Task: estimate the DFT-r2SCAN result for Hf2TiC3 [#164] (remark: without LO-TO splitting).
Answer: highest zone-center phonon 690 cm-1

Task: estimate the DFT-PBEsol result for Ag2InAu [#123] (remark: without LO-TO splitting).
Answer: highest zone-center phonon 154 cm-1

Task: estimate the DFT-PBEsol result for calcite-type scandium borate [#167] (remark: without LO-TO splitting).
Answer: highest zone-center phonon 1216 cm-1

Q: What does DFT-PBEsol give for AuIn2 [#225] (remark: without LO-TO splitting)?
A: The highest zone-center phonon is 120 cm-1.

Task: estimate the DFT-PBEsol result for LaAg [#221] (remark: without LO-TO splitting).
Answer: highest zone-center phonon 103 cm-1

Task: estimate the DFT-PBE result for Cd2ZnS3 [I-4m2] (remark: without LO-TO splitting).
Answer: highest zone-center phonon 292 cm-1

Q: What does DFT-PBEsol give for NbIr3 [Pm-3m] (remark: without LO-TO splitting)?
A: The highest zone-center phonon is 174 cm-1.

Q: What does DFT-r2SCAN give for TiIr3 [I4/mmm] (remark: without LO-TO splitting)?
A: The highest zone-center phonon is 239 cm-1.